InZnSiN3 (Cc, No. 9) | DFT (PBEsol) | reciprocal of the direction-averaged inverse hole effective mass: 0.806 m₀
NbWReS6, sheet, -0.5% uniaxial strain in its plane, at right angles to a shortest lattice vector | HSE06@PBE | theoretical lowest direct band-gap energy E_dir: 1.892 eV
cristobalite-type aluminium orthophosphate (I-4, No. 82) | DFT (r2SCAN) | GH: 22.91 GPa | Young's modulus (Voigt–Reuss–Hill average): 50.56 GPa | elastic stiffness coefficient c11: 68.82 GPa | elastic stiffness coefficient c12: -28.43 GPa | elastic stiffness coefficient c13: 14.61 GPa [measured: AlPO4 (α-quartz type, P3121): shear modulus 33.02 GPa (298 K, Hill average from single-crystal constants, ultrasonic pulse)]
Sn3STe2 (P-3m1, No. 164), +1% uniaxial strain along [0001] | SevenNet-0 (machine-learned potential) | elastic strain energy: 0.275 meV/atom | uniaxial stress (+ tensile, − compressive): 0.299 GPa
Li2Be2AsSb (P-6m2) | PBE+D3(BJ) | conduction-band effective mass: 0.19 m₀
vacancy-ordered double perovskite Rb2SnBr6 (Fm-3m), -1.5% biaxial strain in the (001) plane | DFT (r2SCAN) | conduction-band effective mass: 0.35 m₀
Mn2CoPtNi12 (I4/mmm) | DFT (PBEsol) | enthalpy of formation: -0.04 eV per atom
ZrW2N3 (P-3m1) | rev-vdW-DF2 | DOS within ~0.2 eV of EF: 0.465 states/eV per atom
Cr2TaNbO8 (Imm2) | PBE+U | maximum atom-resolved spin moment: 2.446 μ_B
olivine sodium manganese orthophosphate | DFT (r2SCAN) | maximum atom-resolved spin moment: 4.580 μ_B
LiMnO2 (Pmmn), +1.5% biaxial strain in the (010) plane | PET-OMat-S+D3(BJ) (machine-learned potential) | elastic strain energy: 3.414 meV/atom | mean in-plane normal stress in the tension-positive convention: 3.713 GPa
L1₀-ordered AgAu, +1% uniaxial strain along [100] | DFT (PBE) | mean atomic volume: 18.0 Å³/atom
Ga4Al2P3As3 (P3m1), on the lattice of In4Al2P3As3 | PBEsol0 | theoretical lowest direct band-gap energy E_dir: 1.265 eV
ZrTi3Si3Ge (Pm, No. 6), -1.5% biaxial strain in the (001) plane | DFT (PBEsol) | DOS within ~0.2 eV of EF: 0.366 states/eV per atom | elastic strain energy: 5.820 meV/atom | mean in-plane normal stress in the tension-positive convention: -4.117 GPa
Cd4SSe2Te (P3m1, No. 156), +0.5% biaxial strain in the (0001) plane | DFT (r2SCAN) | cell length a: 4.394 Å | unit-cell parameter c: 14.20 Å | mass density: 5.366 g/cm³ | average nearest-neighbor distance ⟨dNN⟩: 2.646 Å | shortest Te nearest-neighbour distance: 2.776 Å | largest Te–ligand distance in the first coordination shell: 2.840 Å
Sn2HfS5Se (P3m1, No. 156) | GW (G0W0@PBE) | theoretical lowest direct band-gap energy E_dir: 1.938 eV